Relaxed structures from a DFT study of these cases:
- the A step (close-packed, with a square microfacet) on the Ti-ended (111) surface of TiN (Fm-3m); unreconstructed, one layer high
- the B step (close-packed, with a triangular microfacet) on the Ti-ended (111) surface of TiN (Fm-3m); unreconstructed, one layer high
- the open step along [11-2] on the Ti-ended (111) surface of TiN (Fm-3m); unreconstructed, one layer high

They can include metastable forms, forms that only their symmetry keeps from distorting, and reference structures, such as a clean host or a free molecule. Many lattices were held, and may come from another functional.

A slab (27 N and 28 Ti atoms), relaxed in PBEsol:
55
Lattice="2.9776 0 0 1.4888 9.7626 0 0 0 29.3" pbc="T T F"
Ti 2.233 5.332 6.162
N 2.233 1.637 6.478
Ti 3.722 7.815 6.77
N 0.744 4.26 6.906
Ti 0.744 0.716 7.21
N 2.233 6.718 7.592
Ti 2.233 3.07 7.804
N 3.722 9.168 8.208
Ti 3.722 5.594 8.585
N 0.744 1.927 8.845
Ti 2.233 8.05 9.206
N 2.233 4.413 9.509
Ti 2.233 0.765 9.81
N 3.722 6.931 10.194
Ti 0.744 3.284 10.476
N 2.233 9.419 10.797
Ti 2.233 5.777 11.136
N 2.233 2.153 11.418
Ti 3.722 8.291 11.777
N 0.744 4.646 12.079
Ti 0.744 1.029 12.393
N 2.233 7.153 12.732
Ti 2.233 3.517 13.034
N 3.722 9.648 13.363
Ti 3.722 6.009 13.691
N 0.744 2.385 14.005
Ti 2.233 8.521 14.342
N 2.233 4.881 14.65
Ti 2.233 1.241 14.958
N 3.722 7.377 15.295
Ti 0.744 3.753 15.609
N 0.744 0.114 15.937
Ti 2.233 6.245 16.266
N 2.233 2.61 16.568
Ti 3.722 8.734 16.907
N 3.722 5.116 17.221
Ti 0.744 1.471 17.523
N 2.233 7.61 17.882
Ti 2.233 3.986 18.164
N 2.233 0.343 18.503
Ti 3.722 6.478 18.824
N 0.744 2.832 19.106
Ti 2.233 8.998 19.49
N 2.233 5.349 19.791
Ti 2.233 1.712 20.094
N 3.722 7.835 20.455
Ti 0.744 4.169 20.715
N 0.744 0.595 21.092
Ti 2.233 6.693 21.496
N 2.233 3.045 21.708
Ti 3.722 9.046 22.09
N 3.722 5.502 22.394
Ti 0.744 1.947 22.53
N 2.233 8.125 22.822
Ti 2.233 4.43 23.138

A slab (19 N and 20 Ti atoms), relaxed in PBEsol:
39
Lattice="2.9776 0 0 1.4888 9.7626 0 0 0 24.2" pbc="T T F"
Ti 3.722 5.56 6.182
N 0.744 1.866 6.494
Ti 2.233 8.039 6.795
N 2.233 4.49 6.923
Ti 2.233 0.944 7.227
N 3.722 6.945 7.617
Ti 0.744 3.295 7.821
N 2.233 9.396 8.224
Ti 2.233 5.824 8.605
N 2.233 2.156 8.86
Ti 3.722 8.282 9.232
N 0.744 4.645 9.528
Ti 0.744 0.997 9.823
N 2.233 7.161 10.213
Ti 2.233 3.519 10.489
N 3.722 9.646 10.816
Ti 3.722 6.008 11.165
N 0.744 2.383 11.43
Ti 2.233 8.51 11.804
N 2.233 4.881 12.1
Ti 2.233 1.252 12.396
N 3.722 7.38 12.77
Ti 0.744 3.754 13.035
N 0.744 0.117 13.384
Ti 2.233 6.244 13.711
N 2.233 2.601 13.987
Ti 3.722 8.766 14.377
N 3.722 5.118 14.672
Ti 0.744 1.481 14.968
N 2.233 7.606 15.34
Ti 2.233 3.939 15.595
N 2.233 0.366 15.976
Ti 3.722 6.467 16.379
N 0.744 2.817 16.583
Ti 2.233 8.818 16.973
N 2.233 5.273 17.277
Ti 2.233 1.723 17.405
N 3.722 7.896 17.706
Ti 0.744 4.202 18.018

A slab (33 N and 37 Ti atoms), relaxed in PBEsol:
70
Lattice="2.9776 0 0 0 12.2768 0 0 0 30.4" pbc="T T F"
Ti 0 3.573 6.191
Ti 1.489 6.113 6.608
N 1.489 2.506 6.959
Ti 0 8.646 7.126
N 0 5.074 7.518
Ti 1.489 11.181 7.643
N 1.489 7.594 8.01
Ti 0 1.534 8.073
N 0 10.125 8.517
Ti 1.489 4.003 8.57
N 1.489 0.353 9.028
Ti 0 6.511 9.05
N 0 2.881 9.586
Ti 1.489 9.04 9.558
N 1.489 5.427 10.103
Ti 0 11.56 10.06
Ti 1.489 1.777 10.588
N 0 7.947 10.607
Ti 0 4.322 11.129
N 1.489 10.477 11.113
N 0 0.718 11.618
Ti 1.489 6.857 11.645
N 1.489 3.243 12.127
Ti 0 9.382 12.152
N 0 5.775 12.636
Ti 1.489 11.922 12.652
Ti 0 2.177 13.16
N 1.489 8.312 13.154
Ti 1.489 4.706 13.667
N 0 10.834 13.662
N 1.489 1.084 14.173
Ti 0 7.229 14.163
N 0 3.612 14.689
Ti 1.489 9.755 14.69
Ti 0 0 15.2
N 1.489 6.138 15.2
Ti 1.489 2.521 15.71
N 0 8.665 15.711
Ti 0 5.048 16.237
N 1.489 11.193 16.227
N 0 1.443 16.738
Ti 1.489 7.57 16.733
N 1.489 3.965 17.246
Ti 0 10.1 17.24
Ti 1.489 0.355 17.748
N 0 6.502 17.764
Ti 0 2.895 18.248
N 1.489 9.034 18.273
Ti 1.489 5.42 18.755
N 0 11.558 18.782
N 1.489 1.8 19.287
Ti 0 7.955 19.271
N 0 4.33 19.793
Ti 1.489 10.5 19.812
Ti 0 0.717 20.34
N 1.489 6.85 20.297
Ti 1.489 3.237 20.842
N 0 9.396 20.814
Ti 0 5.766 21.35
N 1.489 11.924 21.372
Ti 1.489 8.274 21.83
N 0 2.152 21.883
Ti 0 10.743 22.327
N 1.489 4.683 22.39
Ti 1.489 1.096 22.757
N 0 7.203 22.882
Ti 0 3.631 23.274
N 1.489 9.77 23.441
Ti 1.489 6.164 23.792
Ti 0 8.704 24.209

A slab (23 N and 27 Ti atoms), relaxed in PBEsol:
50
Lattice="2.9776 0 0 0 12.2768 0 0 0 25.3" pbc="T T F"
Ti 1.489 3.934 6.19
Ti 0 6.468 6.612
N 0 2.869 6.965
Ti 1.489 9.007 7.135
N 1.489 5.436 7.525
Ti 0 11.547 7.662
N 0 7.955 8.015
Ti 1.489 1.896 8.076
N 1.489 10.486 8.523
Ti 0 4.364 8.571
N 0 0.717 9.035
Ti 1.489 6.873 9.053
N 1.489 3.242 9.592
Ti 0 9.404 9.567
N 0 5.785 10.102
Ti 1.489 11.922 10.077
Ti 0 2.139 10.591
N 1.489 8.306 10.611
Ti 1.489 4.691 11.149
N 0 10.837 11.124
N 1.489 1.083 11.629
Ti 0 7.205 11.647
N 0 3.6 12.133
Ti 1.489 9.728 12.148
Ti 0 0 12.65
N 1.489 6.138 12.65
Ti 1.489 2.549 13.152
N 0 8.677 13.167
Ti 0 5.071 13.653
N 1.489 11.194 13.671
N 0 1.439 14.176
Ti 1.489 7.586 14.151
N 1.489 3.97 14.689
Ti 0 10.137 14.709
Ti 1.489 0.355 15.223
N 0 6.492 15.198
Ti 0 2.873 15.733
N 1.489 9.035 15.708
Ti 1.489 5.404 16.247
N 0 11.56 16.265
Ti 0 7.913 16.729
N 1.489 1.791 16.777
Ti 1.489 10.381 17.224
N 0 4.322 17.285
Ti 0 0.73 17.638
N 1.489 6.841 17.775
Ti 1.489 3.27 18.165
N 0 9.408 18.335
Ti 0 5.809 18.688
Ti 1.489 8.343 19.11

A slab (34 N and 36 Ti atoms), relaxed in PBEsol:
70
Lattice="2.9776 0 0 0 12.2768 0 0 0 29.9" pbc="T T F"
Ti 2.233 4.882 6.185
Ti 0.744 7.386 6.642
N 2.233 1.209 6.695
N 0.744 3.852 6.983
Ti 2.233 9.925 7.171
Ti 0.744 0.331 7.477
N 2.233 6.344 7.542
Ti 2.233 2.712 7.946
N 0.744 8.863 8.033
N 2.233 11.343 8.541
Ti 0.744 5.269 8.596
N 0.744 1.623 9.045
Ti 2.233 7.777 9.072
N 2.233 4.142 9.578
Ti 0.744 10.282 9.598
Ti 2.233 0.507 10.067
N 0.744 6.693 10.127
Ti 0.744 3.07 10.595
N 2.233 9.204 10.628
Ti 2.233 5.585 11.144
N 0.744 11.735 11.115
N 2.233 1.982 11.604
Ti 0.744 8.124 11.655
N 0.744 4.505 12.132
Ti 2.233 10.656 12.149
Ti 0.744 0.905 12.639
N 2.233 7.042 12.659
Ti 2.233 3.433 13.147
N 0.744 9.573 13.168
Ti 0.744 5.956 13.668
N 2.233 12.1 13.671
N 0.744 2.342 14.173
Ti 2.233 8.49 14.192
N 2.233 4.873 14.692
Ti 0.744 11.014 14.695
Ti 2.233 1.263 15.205
N 0.744 7.403 15.208
Ti 0.744 3.787 15.708
N 2.233 9.935 15.727
N 0.744 0.177 16.229
Ti 2.233 6.32 16.232
N 2.233 2.704 16.732
Ti 0.744 8.843 16.753
N 0.744 5.234 17.241
Ti 2.233 11.372 17.261
Ti 0.744 1.621 17.751
N 2.233 7.772 17.768
Ti 2.233 4.153 18.245
N 0.744 10.295 18.296
N 2.233 0.542 18.785
Ti 0.744 6.692 18.756
N 0.744 3.072 19.272
Ti 2.233 9.207 19.305
N 2.233 5.584 19.773
Ti 0.744 11.77 19.833
Ti 2.233 1.995 20.302
N 0.744 8.134 20.322
Ti 0.744 4.5 20.828
N 2.233 10.654 20.855
Ti 2.233 7.008 21.304
N 0.744 0.934 21.359
N 2.233 3.414 21.867
Ti 0.744 9.565 21.954
N 0.744 5.932 22.358
Ti 2.233 11.945 22.423
Ti 0.744 2.352 22.729
N 2.233 8.425 22.917
N 0.744 11.068 23.205
Ti 2.233 4.891 23.258
Ti 0.744 7.395 23.715

A slab (24 N and 26 Ti atoms), relaxed in PBEsol:
50
Lattice="2.9776 0 0 0 12.2768 0 0 0 24.8" pbc="T T F"
Ti 0.744 5.246 6.187
N 0.744 1.566 6.7
Ti 2.233 7.744 6.651
N 2.233 4.214 6.986
Ti 0.744 10.286 7.181
Ti 2.233 0.689 7.484
N 0.744 6.708 7.551
Ti 0.744 3.072 7.946
N 2.233 9.225 8.042
N 0.744 11.704 8.55
Ti 2.233 5.632 8.598
N 2.233 1.984 9.045
Ti 0.744 8.144 9.08
N 0.744 4.505 9.579
Ti 2.233 10.645 9.608
Ti 0.744 0.872 10.077
N 2.233 7.057 10.131
Ti 2.233 3.431 10.593
N 0.744 9.57 10.639
Ti 0.744 5.949 11.148
N 2.233 12.093 11.123
N 0.744 2.343 11.603
Ti 2.233 8.482 11.67
N 2.233 4.867 12.129
Ti 0.744 11.013 12.164
Ti 2.233 1.263 12.636
N 0.744 7.41 12.671
Ti 0.744 3.794 13.13
N 2.233 9.934 13.197
N 0.744 0.184 13.677
Ti 2.233 6.327 13.652
N 2.233 2.707 14.161
Ti 0.744 8.846 14.207
N 0.744 5.22 14.669
Ti 2.233 11.404 14.723
Ti 0.744 1.632 15.192
N 2.233 7.771 15.221
Ti 2.233 4.133 15.72
N 0.744 10.293 15.755
Ti 0.744 6.645 16.202
N 2.233 0.573 16.25
N 0.744 3.051 16.758
Ti 2.233 9.205 16.854
N 2.233 5.569 17.249
Ti 0.744 11.588 17.316
Ti 2.233 1.991 17.619
N 0.744 8.063 17.814
Ti 0.744 4.533 18.149
N 2.233 10.711 18.1
Ti 2.233 7.031 18.613

A slab (17 N and 18 Ti atoms), relaxed in PBEsol:
35
Lattice="2.9776 0 0 1.4888 6.4894 0 0 0 28.4" pbc="T T F"
Ti 2.233 5.484 6.146
N 2.233 3.598 6.527
Ti 2.233 1.653 7.018
N 3.722 5.982 7.371
Ti 3.722 3.925 7.929
N 0.744 1.871 8.375
Ti 2.233 6.308 8.833
N 2.233 4.28 9.397
Ti 2.233 2.224 9.84
N 2.233 0.172 10.322
Ti 3.722 4.619 10.847
N 0.744 2.563 11.294
Ti 0.744 0.522 11.791
N 2.233 4.959 12.27
Ti 2.233 2.903 12.751
N 2.233 0.856 13.23
Ti 3.722 5.293 13.706
N 0.744 3.245 14.2
Ti 0.744 1.197 14.694
N 2.233 5.634 15.17
Ti 2.233 3.586 15.649
N 2.233 1.531 16.13
Ti 3.722 5.968 16.609
N 3.722 3.927 17.106
Ti 0.744 1.871 17.553
N 2.233 6.318 18.078
Ti 2.233 4.266 18.56
N 2.233 2.21 19.003
Ti 2.233 0.182 19.567
N 3.722 4.618 20.025
Ti 0.744 2.565 20.471
N 0.744 0.507 21.029
Ti 2.233 4.836 21.382
N 2.233 2.891 21.873
Ti 2.233 1.006 22.254

A slab (12 N and 13 Ti atoms), relaxed in PBEsol:
25
Lattice="2.9776 0 0 1.4888 6.4894 0 0 0 23.6" pbc="T T F"
Ti 1.489 4.981 6.169
N 1.489 3.089 6.546
Ti 1.489 1.146 7.038
N 2.978 5.476 7.39
Ti 2.978 3.416 7.938
N 2.978 1.361 8.39
Ti 1.489 5.797 8.856
N 1.489 3.769 9.415
Ti 1.489 1.714 9.872
N 2.978 6.148 10.344
Ti 2.978 4.106 10.859
N 2.978 2.046 11.309
Ti 0 0 11.8
N 1.489 4.444 12.291
Ti 1.489 2.384 12.741
N 1.489 0.342 13.256
Ti 2.978 4.776 13.728
N 2.978 2.721 14.185
Ti 2.978 0.692 14.744
N 1.489 5.128 15.21
Ti 1.489 3.073 15.662
N 1.489 1.013 16.21
Ti 2.978 5.344 16.562
N 2.978 3.4 17.054
Ti 2.978 1.508 17.431

A slab (16 N and 19 Ti atoms), relaxed in PBEsol:
35
Lattice="2.9776 0 0 1.4888 6.4894 0 0 0 29.4" pbc="T T F"
Ti 1.489 4.324 6.186
Ti 1.489 0.329 7.013
N 2.978 4.77 7.401
Ti 2.978 2.753 8.06
N 2.978 0.696 8.336
Ti 1.489 5.133 8.864
N 1.489 3.089 9.414
Ti 1.489 1.028 9.824
N 2.978 5.472 10.357
Ti 2.978 3.406 10.837
N 2.978 1.367 11.311
Ti 1.489 5.831 11.805
N 1.489 3.769 12.282
Ti 1.489 1.715 12.779
N 2.978 6.151 13.242
Ti 2.978 4.1 13.745
N 2.978 2.048 14.214
Ti 0 0 14.7
N 1.489 4.441 15.186
Ti 1.489 2.39 15.655
N 1.489 0.338 16.158
Ti 2.978 4.775 16.621
N 2.978 2.72 17.118
Ti 2.978 0.658 17.595
N 1.489 5.123 18.089
Ti 1.489 3.083 18.563
N 1.489 1.018 19.043
Ti 2.978 5.462 19.576
N 2.978 3.4 19.986
Ti 2.978 1.356 20.536
N 1.489 5.793 21.064
Ti 1.489 3.737 21.34
N 1.489 1.72 21.999
Ti 2.978 6.16 22.387
Ti 2.978 2.166 23.214

A slab (11 N and 14 Ti atoms), relaxed in PBEsol:
25
Lattice="2.9776 0 0 1.4888 6.4894 0 0 0 24.6" pbc="T T F"
Ti 3.722 3.825 6.21
Ti 2.233 6.316 7.042
N 2.233 4.262 7.424
Ti 2.233 2.243 8.082
N 2.233 0.185 8.357
Ti 3.722 4.623 8.887
N 0.744 2.579 9.43
Ti 0.744 0.52 9.857
N 2.233 4.957 10.38
Ti 2.233 2.892 10.851
N 2.233 0.853 11.337
Ti 3.722 5.314 11.815
N 0.744 3.245 12.3
Ti 0.744 1.176 12.785
N 2.233 5.636 13.263
Ti 2.233 3.597 13.749
N 2.233 1.532 14.22
Ti 3.722 5.969 14.743
N 3.722 3.911 15.17
Ti 0.744 1.866 15.713
N 2.233 6.304 16.243
Ti 2.233 4.246 16.518
N 2.233 2.228 17.176
Ti 2.233 0.174 17.558
Ti 0.744 2.665 18.39

A slab (24 N and 26 Ti atoms), relaxed in PBEsol:
50
Lattice="2.9776 0 0 0 8.9327 0 0 0 29.5" pbc="T T F"
Ti 2.233 4.55 6.135
N 2.233 2.741 6.745
Ti 0.744 7.167 6.775
N 0.744 5.207 7.317
Ti 2.233 0.876 7.443
N 2.233 7.7 8.01
Ti 0.744 3.241 8.1
N 0.744 1.242 8.775
Ti 2.233 5.69 8.758
Ti 0.744 8.181 9.43
N 2.233 3.734 9.523
Ti 2.233 1.739 10.185
N 0.744 6.207 10.183
Ti 0.744 4.229 10.929
N 2.233 8.687 10.873
N 0.744 2.233 11.59
Ti 2.233 6.716 11.609
Ti 0.744 0.252 12.3
N 2.233 4.724 12.297
Ti 2.233 2.729 12.999
N 0.744 7.202 12.99
N 2.233 0.745 13.695
Ti 0.744 5.208 13.681
N 0.744 3.225 14.399
Ti 2.233 7.692 14.39
Ti 0.744 1.24 15.11
N 2.233 5.708 15.101
Ti 2.233 3.724 15.819
N 0.744 8.188 15.805
N 2.233 1.731 16.51
Ti 0.744 6.203 16.501
N 0.744 4.209 17.203
Ti 2.233 8.681 17.2
Ti 0.744 2.217 17.891
N 2.233 6.699 17.91
N 0.744 0.246 18.627
Ti 2.233 4.703 18.571
N 2.233 2.726 19.317
Ti 0.744 7.193 19.315
N 0.744 5.199 19.977
Ti 2.233 0.751 20.07
Ti 0.744 3.243 20.742
N 2.233 7.691 20.725
Ti 2.233 5.692 21.4
N 0.744 1.232 21.49
Ti 0.744 8.056 22.057
N 2.233 3.726 22.183
Ti 2.233 1.766 22.725
N 0.744 6.192 22.755
Ti 0.744 4.382 23.365

A slab (17 N and 19 Ti atoms), relaxed in PBEsol:
36
Lattice="2.9776 0 0 0 8.9327 0 0 0 24.6" pbc="T T F"
Ti 1.489 4.307 6.142
N 1.489 2.495 6.752
Ti 0 6.927 6.786
N 0 4.961 7.324
Ti 1.489 0.631 7.454
N 1.489 7.455 8.021
Ti 0 2.994 8.102
N 0 0.996 8.782
Ti 1.489 5.44 8.76
Ti 0 7.936 9.444
N 1.489 3.485 9.524
Ti 1.489 1.496 10.203
N 0 5.958 10.187
Ti 0 3.98 10.94
N 1.489 8.44 10.886
N 0 1.981 11.606
Ti 1.489 6.457 11.603
Ti 0 0 12.3
N 1.489 4.466 12.3
Ti 1.489 2.476 12.997
N 0 6.952 12.994
N 1.489 0.493 13.714
Ti 0 4.953 13.66
N 0 2.975 14.413
Ti 1.489 7.437 14.397
N 1.489 5.447 15.076
Ti 0 0.997 15.156
Ti 1.489 3.493 15.84
N 0 7.936 15.818
Ti 0 5.939 16.498
N 1.489 1.478 16.579
Ti 1.489 8.301 17.146
N 0 3.972 17.276
Ti 0 2.005 17.814
N 1.489 6.438 17.848
Ti 1.489 4.626 18.458

A slab (23 N and 27 Ti atoms), relaxed in PBEsol:
50
Lattice="2.9776 0 0 0 8.9327 0 0 0 30.2" pbc="T T F"
Ti 1.489 3.343 6.194
Ti 0 5.893 6.752
N 0 3.933 7.353
Ti 1.489 8.474 7.424
N 1.489 6.469 8
Ti 0 2.02 8.227
N 0 0.013 8.71
Ti 1.489 4.468 8.764
Ti 0 6.969 9.422
N 1.489 2.498 9.535
Ti 1.489 0.484 10.157
N 0 4.985 10.195
Ti 0 2.985 10.912
N 1.489 7.444 10.872
N 0 0.992 11.59
Ti 1.489 5.475 11.608
N 1.489 3.484 12.296
Ti 0 7.947 12.296
Ti 1.489 1.499 13.01
N 0 5.967 12.987
Ti 0 3.982 13.698
N 1.489 8.443 13.689
N 0 1.988 14.398
Ti 1.489 6.455 14.391
Ti 0 0 15.1
N 1.489 4.466 15.1
Ti 1.489 2.477 15.809
N 0 6.945 15.802
N 1.489 0.49 16.511
Ti 0 4.95 16.502
N 0 2.966 17.213
Ti 1.489 7.434 17.19
Ti 0 0.986 17.904
N 1.489 5.448 17.904
Ti 1.489 3.458 18.592
N 0 7.94 18.61
N 1.489 1.489 19.328
Ti 0 5.948 19.288
N 0 3.948 20.005
Ti 1.489 8.449 20.043
N 1.489 6.435 20.665
Ti 0 1.964 20.778
Ti 1.489 4.465 21.436
N 0 8.92 21.49
Ti 0 6.913 21.973
N 1.489 2.463 22.2
Ti 1.489 0.459 22.776
N 0 4.999 22.847
Ti 0 3.04 23.448
Ti 1.489 5.589 24.006
